| Compound | Symmetry | System | Theory | Surface energy [J/m2] |
|---|---|---|---|---|
| Ba12Cl5F19 | No. 189 | (10-10) surface, F termination above Ba | DFT (r2SCAN) | 0.55 |
| PtAuIn2 | No. 164 | (0001) surface, half a plane of Au termination above In | DFT (r2SCAN) | 1.19 |
| orthorhombic CaPbO3 | - | (100) surface, 2 O termination above CaO | DFT (r2SCAN) | 1.13 |
| Cs2PaF7 | C2/c | (10-1) surface, ending in F over Cs | DFT (r2SCAN) | 0.18 |
| Sc5SiS5 | No. 12 | (001) surface, half a plane of S termination above ScS | DFT (r2SCAN) | 0.86 |
| Cs2RbFe(CN)6 | No. 14 | (010) surface, N (out of CN2) termination above CN (out of CN2), C, Cs, N, C, RbFe, C, N, Cs, C, CN2, CN2 and C | DFT (r2SCAN) | 0.21 |
| (H3O)Al(H5O2)F5·2H2O | No. 7 | (010) surface, half a plane of H4F2 termination above 2 H | r2SCAN+rVV10 | 0.42 |
| Ag2Cr2O7 | No. 2 | (010) surface, half a plane of O termination above O | DFT (r2SCAN) | 0.22 |
| Cu2BeSiS4 | No. 121 | (001) surface, half a plane of Cu termination above 2 S | DFT (r2SCAN) | 0.69 |
| YAg2Si2 | No. 139 | (001) surface, half a plane of Ag termination above Si | DFT (r2SCAN) | 1.26 |
| Cu2GeTe3 | Imm2 | (010) surface, ending in CuTe over GeTe | r2SCAN+rVV10 | 0.47 |
| MgAl2 | No. 141 | (103) surface, MgAl2 termination above MgAl2, pattern: 1 of 2 that end so | DFT (r2SCAN) | 0.97 |